DFT results

Task: estimate the DFT-PBEsol result for Mn5Fe3Co4Sn2Si2 (I-42m).
Answer: Mn4Co2SnSi–Fe4Co2SnSi mixing energy (P-4m2 endmembers as reference) 61.97 meV/atom, VRH Poisson's ratio 0.321, speed of sound (longitudinal, polycrystalline) 6.266 km/s, speed of sound (shear waves, polycrystal) 3.218 km/s and Debye temperature ΘD from the average sound velocity 472.5 K